[PBEsol ΔSCF on r2SCAN+rVV10 geometries] hydroxylated α-Al2O3(0001) surface with 15.3 bridging OH groups per nm², C atom (in C2H6Si; bonded to 3 H and Si; one of 2 alike) of the adsorbed product of the step O-H* + O-SiMe2(NMe2)* → (O)2SiMe2* + HNMe2 (earlier: SiMe2(NMe2)2 binds at O-H and loses NMe2 as HNMe2), coverage 0.73 per nm² (remark: its lab check passed, but had no case like this; the product may have lower forms): C 1s core-level binding energy (CLBE, from the surface's pre-adsorption vacuum level, aligned to one measured peak) = 288.17 eV
[PBEsol ΔSCF on r2SCAN+rVV10 geometries] α-cristobalite SiO2(101) with 4.9 Q³ silanols/nm², C atom (in C9H23HfN2O; bonded to 2 H, N and C; one of 2 alike) of the adsorbed product of the step O-Hf(NEtMe)3* + iPrOH → O-Hf(NEtMe)2(OiPr)* + HNEtMe (earlier: Hf(NEtMe)4 binds at O-H and loses NEtMe as HNEtMe), coverage 0.61 per nm² (remark: its lab check passed, but had no case like this; the product may have lower forms): C 1s core-level binding energy (CLBE, from the surface's pre-adsorption vacuum level, aligned to one measured peak) = 290.57 eV
[PBEsol ΔSCF on r2SCAN+rVV10 geometries] bare Ru(0001), C atom (in CHO2; bonded to 2 O, and to Ru of the surface) of reacted HCOOH (split into CHO2 (on Ru) and H (on Ru)), coverage 0.99 per nm² (remark: other products may be lower): carbon 1s electron binding energy below the Fermi level after calibration against a single experimental peak = 286.74 eV
[RPBE ΔSCF on r2SCAN+rVV10 geometries] bare (111)-oriented iridium surface, C atom (bonded to 2 H and C, and to Ir of the surface; one of 2 alike) of intact adsorbed C2H4, coverage 0.98 per nm²: carbon 1s electron binding energy below the Fermi level after calibration against a single experimental peak = 283.06 eV
[RPBE ΔSCF on r2SCAN+rVV10 geometries] gaseous tris(N,N'-diisopropylformamidinato)indium (In(iPr-fmd)3), C atom (bonded to 3 H and C; one of 12 alike), isolated molecule (remark: its lab check passed, but lacked some of these elements): binding energy Eb of the carbon 1s level with respect to the vacuum level on a scale anchored to one measured peak = 289.77 eV, C 1s CLS relative to C coordinated to 4 H in an isolated CH4 molecule = -1.07 eV
[HSE06 ΔSCF on r2SCAN+rVV10 geometries] bare Si0.5Ge0.5(100), with buckled dimers (p(2×2)), C atom (bonded to 3 F and C; one of 2 alike) of intact adsorbed hexafluoroacetylacetone (enol), coverage 0.82 per nm² (remark: its lab check passed, but had no case like this; one random arrangement of the alloy; less sure, as electrons probably drifted into a level that the hole pulls down): C 1s core-level binding energy (CLBE, from the surface's pre-adsorption vacuum level, aligned to one measured peak) = 297.07 eV
[r2SCAN ΔSCF on r2SCAN+rVV10 geometries] bare W(110), C atom (in C2H5O; bonded to 2 H, O and C) of reacted Si(OEt)4 (split into C6H15O3Si (on W) and C2H5O (on W)), coverage 0.88 per nm² (remark: its lab check passed, but had no case like this; other products may be lower): carbon 1s electron binding energy below the Fermi level after calibration against a single experimental peak = 286.33 eV
[r2SCAN ΔSCF on r2SCAN+rVV10 geometries] bare Rh(111), C atom (in C2H5Zn; bonded to 3 H and C) of reacted ZnEt2 (split into C2H5Zn (on Rh) and C2H5 (on Rh)), coverage 1.01 per nm² (remark: its lab check passed, but had no case like this; other products may be lower; the hole is probably overscreened in this small cell; a charge-transfer final state, so the main line may lie higher): carbon 1s electron binding energy below the Fermi level after calibration against a single experimental peak = 284.29 eV
[RPBE ΔSCF on r2SCAN+rVV10 geometries] pristine RuAl(110), C atom (bonded to 3 H and O) of intact adsorbed MeOH, coverage 1.00 per nm² (remark: its lab check passed, but had no case like this): carbon 1s electron binding energy below the Fermi level after calibration against a single experimental peak = 286.52 eV
[PBEsol ΔSCF on r2SCAN+rVV10 geometries] bare (110)-oriented molybdenum surface, C atom (bonded to O and Ru, and to 2 Mo of the surface) of intact adsorbed RuCpEt(CO)2, coverage 0.89 per nm² (remark: its lab check passed, but had no case like this): carbon 1s electron binding energy below the Fermi level after calibration against a single experimental peak = 284.94 eV
[PBEsol ΔSCF on r2SCAN+rVV10 geometries] clean In2O3(111) (bixbyite, space group Ia-3), C atom (in C5H7O2; bonded to H and 2 C) of reacted acetylacetone (enol) (split into C5H7O2 (on In) and H (on O)), coverage 0.56 per nm² (remark: other products may be lower): C 1s core-level binding energy (CLBE, from the surface's pre-adsorption vacuum level, aligned to one measured peak) = 289.59 eV
[r2SCAN ΔSCF on r2SCAN+rVV10 geometries] ZrO2(-111) (monoclinic, clean surface), C atom (in C4F4; bonded to 2 C and F) of reacted hexafluorobutadiene (split into C4F4 (on O and Zr) and 2 × F (on Zr)), coverage 0.75 per nm² (remark: its lab check passed, but had no case like this; other products may be lower): C 1s core-level binding energy (CLBE, from the surface's pre-adsorption vacuum level, aligned to one measured peak) = 292.40 eV
[PBEsol ΔSCF on r2SCAN+rVV10 geometries] pristine NiAl(110), C atom (bonded to 3 H and C) of intact adsorbed EtCOOH, coverage 1.08 per nm² (remark: its lab check passed, but had no case like this; the hole is probably overscreened in this small cell; a charge-transfer final state, so the main line may lie higher): carbon 1s electron binding energy below the Fermi level after calibration against a single experimental peak = 286.05 eV
[PBEsol ΔSCF on r2SCAN+rVV10 geometries] bare β-Si3N4(0001), C atom (bonded to 2 C and O, and to N of the surface) of intact adsorbed acetylacetone (enol), coverage 0.67 per nm² (remark: its lab check passed, but had no case like this; the surface is metastable, as it has a lower form; at best metastable, as a reacted form is lower): C 1s core-level binding energy (CLBE, from the surface's pre-adsorption vacuum level, aligned to one measured peak) = 293.82 eV
[HSE06 ΔSCF on r2SCAN+rVV10 geometries] gaseous toluene, C atom (bonded to H and 2 C; the 2nd highest in binding energy of 3 such), isolated molecule: binding energy Eb of the carbon 1s level with respect to the vacuum level on a scale anchored to one measured peak = 290.11 eV, C 1s CLS relative to C coordinated to 4 H in an isolated CH4 molecule = -0.73 eV
[r2SCAN ΔSCF on r2SCAN+rVV10 geometries] amorphous HfO2 with 6.7 OH per nm², C atom (in C4H10Al; bonded to 3 H and C; one of 2 alike) of the adsorbed product of the step O-H* + AlEt3 → O-AlEt2* + C2H6, coverage 0.84 per nm² (remark: its lab check passed, but had no case like this; one small patch, and a learned potential made the glass; the product may have lower forms): C 1s core-level binding energy (CLBE, from the surface's pre-adsorption vacuum level, aligned to one measured peak) = 288.87 eV
[r2SCAN ΔSCF on r2SCAN+rVV10 geometries] gaseous 2,4-dimethyl-1,3-pentadiene (Hdmpd), C atom (bonded to 3 H and C; the lower in binding energy of 2 such; one of 2 alike), isolated molecule: binding energy Eb of the carbon 1s level with respect to the vacuum level on a scale anchored to one measured peak = 290.45 eV, C 1s CLS relative to C coordinated to 4 H in an isolated CH4 molecule = -0.39 eV, initial-state term of ΔEB(C 1s) relative to C attached to 4 H in CH4 gas = 0.34 eV, final-state term of ΔBE(C 1s) vs. gas-phase CH4 (reference C bonded to 4 H) = -0.73 eV
[r2SCAN ΔSCF on r2SCAN+rVV10 geometries] bare C54-TiSi2(001), C atom (bonded to 2 H, N and C; one of 4 alike) of intact adsorbed SiH2(NEt2)2, coverage 0.64 per nm² (remark: its lab check passed, but had no case like this; the thin slab distorts; the surface is metastable, as it has a lower form; partly dissociated, with a bond stretched by over 18%): carbon 1s electron binding energy below the Fermi level after calibration against a single experimental peak = 285.60 eV
[PBEsol ΔSCF on r2SCAN+rVV10 geometries] gaseous acetylacetone (enol) (Hacac), C atom (bonded to O and 2 C; C-O 1.31 Å, C-C 1.38 to 1.49 Å), isolated molecule: binding energy Eb of the carbon 1s level with respect to the vacuum level on a scale anchored to one measured peak = 292.86 eV, C 1s CLS relative to C coordinated to 4 H in an isolated CH4 molecule = 2.02 eV
[PBEsol ΔSCF on r2SCAN+rVV10 geometries] F-terminated Si(100)-(2×1) (one F per dimer atom), C atom (in C5H13AlO; bonded to 3 H and C; one of 2 alike) of reacted AlMe2(OiPr) (turned into C5H13AlFO (with F from the slab, on Si)), coverage 0.85 per nm² (remark: its lab check passed, but had no case like this; other products may be lower): C 1s core-level binding energy (CLBE, from the surface's pre-adsorption vacuum level, aligned to one measured peak) = 290.70 eV
[RPBE ΔSCF on r2SCAN+rVV10 geometries] adsorbate-free CoSi2(111) cut to expose an intact Si-Co-Si sandwich layer, C atom (bonded to 2 H, and to Si and Co of the surface) of intact adsorbed CH2, coverage 0.91 per nm² (remark: its lab check passed, but had no case like this): carbon 1s electron binding energy below the Fermi level after calibration against a single experimental peak = 282.53 eV
[r2SCAN ΔSCF on r2SCAN+rVV10 geometries] bare Co(0001), C atom (in CO; bonded to O, and to Co of the surface) of reacted W(CO)6 (split into C5O5W (on Co) and CO (on Co)), coverage 1.19 per nm² (remark: its lab check passed, but had no case like this; other products may be lower): carbon 1s electron binding energy below the Fermi level after calibration against a single experimental peak = 285.72 eV
[r2SCAN ΔSCF on r2SCAN+rVV10 geometries] amorphous InGaZnO4 with 6.9 OH per nm², C atom (in C8H25N4Sn; bonded to 3 H and N; one of 8 alike) of reacted Sn(NMe2)4 (turned into C8H25N4Sn (with H from the slab, on Ga and O)), coverage 0.86 per nm² (remark: its lab check passed, but had no case like this; one small patch, and a learned potential made the glass; the surface is metastable, as it has a lower form; other products may be lower): C 1s core-level binding energy (CLBE, from the surface's pre-adsorption vacuum level, aligned to one measured peak) = 290.77 eV
[RPBE ΔSCF on r2SCAN+rVV10 geometries] clean NiSi(010) (Pnma setting, b the shortest axis), C atom (in C5CrO5; bonded to O and Cr; one of 4 alike) of reacted Cr(CO)6 (split into C5CrO5 (on Ni and Si) and CO (on Ni)), coverage 0.89 per nm² (remark: its lab check passed, but had no case like this; the thin slab distorts; the surface is metastable, as it has a lower form; other products may be lower): carbon 1s electron binding energy below the Fermi level after calibration against a single experimental peak = 286.08 eV
[r2SCAN ΔSCF on r2SCAN+rVV10 geometries] hydroxylated w-ZnO(0001) with a bridging OH coverage of 5.6 nm⁻², C atom (in C5H7O2; bonded to O and 2 C; one of 2 alike) of reacted acetylacetone (enol) (split into C5H7O2 (on Zn) and H (on O)), coverage 0.92 per nm² (remark: the slab has an unscreened polarization field; the slab's own field lowers the top's lines by roughly 0.2 eV against the substrate's; other products may be lower; less sure, as electrons probably drifted into a level that the hole pulls down): C 1s core-level binding energy (CLBE, from the surface's pre-adsorption vacuum level, aligned to one measured peak) = 290.43 eV
[PBEsol ΔSCF on r2SCAN+rVV10 geometries] distorted cubic TaN(100) without adsorbates, C atom (bonded to 2 C and O, and to Ta of the surface) of intact adsorbed acetylacetone (enol), coverage 0.65 per nm² (remark: its lab check passed, but had no case like this; the thin slab distorts; the surface is metastable, as it has a lower form; the slab is probably too thin, so it may be 0.4 eV off; at best metastable, as a reacted form is lower): carbon 1s electron binding energy below the Fermi level after calibration against a single experimental peak = 285.82 eV
[PBEsol ΔSCF on r2SCAN+rVV10 geometries] bare Cu(111), C atom (bonded to 3 H and C) of intact adsorbed EtOH, coverage 1.14 per nm² (remark: the hole is probably overscreened in this small cell): carbon 1s electron binding energy below the Fermi level after calibration against a single experimental peak = 285.01 eV